Cu₂CeSi₂ (space group I4/mmm), (100) slab, 8.1 Å slab by DFT-PBEsol → workfunction 3.96 eV
NiCo₂Ta, (0001)-oriented slab, with a thickness of about 12 Å, orientation given in the ordered crystal's own axes by DFT-HSE06 (remark: doubtful) → workfunction 4.66 eV
Bi₂SnIn₂Ca (space group Pmc2₁), (010) slab, 10.7 Å slab by DFT-r2SCAN → workfunction 2.56 eV
FeSc₃C₄ (space group Immm), (010) slab, 6.5 Å slab by DFT-HSE06 (remark: doubtful) → workfunction 4.05 eV
AgCu5 (space group Cmmm), (010) surface, 21.9 Å film by DFT-r2SCAN → workfunction 4.42 eV
hcp Ru (space group P63/mmc), (10-11) surface, 4.1 Å film by HSEsol → workfunction 5.16 eV; vs observed: Ru (hcp, P63/mmc): work function 4.71 eV (298 K)
Ag₃Sc₂ (space group I4/mmm), (110) slab, 4.9 Å slab by DFT-r2SCAN → workfunction 3.78 eV
CoNdSb₂ (space group P4/nmm), (100) slab, 4.3 Å slab by DFT-PBEsol → workfunction 4.12 eV